When Br4CdCl2PbRb2 (P2_1/c, no. 14) is calculated with r²SCAN+rVV10, the net moment is 0.00 μB/atom.
When Ca6O12Pd3Sr (P2/c, no. 13) is calculated with r²SCAN, the net moment is 0.00 μB/atom.
When Cd2HgSe4Zn (I-4, no. 82) is calculated with r²SCAN+rVV10, the net moment is 0.00 μB/atom.
We ran r²SCAN+rVV10 on ScSiS3 (R-3) and found that its net moment is 0.00 μB/atom.
We ran r²SCAN+rVV10 on NaAgGaAlO4 (P2/m) and found that its net moment is 0.00 μB/atom.
When Cs2HgGeSe4 (C2/c) is calculated with r²SCAN+rVV10, the net moment is 0.00 μB/atom.
We ran r²SCAN on Cr2Si6V (I4/mmm, no. 139) and found that its net moment is 0.00 μB/atom.
We ran PBEsol on GeO2 (I41/amd) and found that its net moment is 0.00 μB/atom.
We ran HSE06 on CuBO2 (I-42d) and found that its net moment is 0.00 μB/atom.
We ran HSE06 on AsIr2LuSbV (P-4m2, no. 115) and found that its net moment is 0.00 μB/atom.
We ran r²SCAN on RhPtSi (F-43m) and found that its net moment is 0.00 μB/atom.
We ran HSE06 on CdNb2O8Tl4 (P-1, no. 2) and found that its net moment is 0.00 μB/atom.
When Cd3Sn (Pm-3m, no. 221) is calculated with r²SCAN+rVV10, the net moment is 0.00 μB/atom.
We ran r²SCAN+rVV10 on AsCoTe (Pmn2_1, no. 31) and found that its net moment is 0.00 μB/atom.
We ran r²SCAN on CNb (P6_3/mmc, no. 194) and found that its net moment is 0.00 μB/atom.
We ran HSE06 on MgMnO6Te (P4_2nm, no. 102) and found that its net moment is 0.33 μB/atom.
When O20Sb4Si4SrTl2 (Pc, no. 7) is calculated with r²SCAN+rVV10, the net moment is 0.00 μB/atom.
When Ca2Sr (Fd-3m, no. 227) is calculated with r²SCAN, the net moment is 0.00 μB/atom.
When antiperovskite InNNd3 (Pm-3m, no. 221) is calculated with r²SCAN (remark: 4f moments left out), the net moment is 0.00 μB/atom.
When Nd3O14PbSn3Ta (P2_1, no. 4) is calculated with r²SCAN (remark: 4f moments left out), the net moment is 0.00 μB/atom.
We ran r²SCAN+rVV10 on Li2Zn2InGa5As8 (Pmm2) and found that its net moment is 0.00 μB/atom.
When Pb (P63/mmc) is calculated with r²SCAN, the net moment is 0.00 μB/atom.
When Al4AsGaSb4 (I-4, no. 82) is calculated with r²SCAN, the net moment is 0.00 μB/atom.
When HgAsO2 (P21/c) is calculated with r²SCAN+rVV10, the net moment is 0.00 μB/atom.
We ran r²SCAN on NiPrSi (I4_1md, no. 109) (remark: 4f moments left out) and found that its net moment is 0.00 μB/atom.
When Li2MgSnTe4 (I-4) is calculated with r²SCAN+rVV10, the net moment is 0.00 μB/atom.
We ran r²SCAN on LaZnAl3 (I4mm) and found that its net moment is 0.00 μB/atom.
We ran r²SCAN+rVV10 on CdCuO3Sc (R3m, no. 160) and found that its net moment is 0.00 μB/atom.
When CTeZr2 (R-3m, no. 166) is calculated with PBEsol, the net moment is 0.00 μB/atom.
When Sc2YZr (R-3m, no. 166) is calculated with r²SCAN, the net moment is 0.00 μB/atom.
We ran r²SCAN on Co2NaSb3TaV (P3m1, no. 156) and found that its net moment is 0.00 μB/atom.
When C2S2Si3 (P-4m2, no. 115) is calculated with r²SCAN+rVV10, the net moment is 0.00 μB/atom.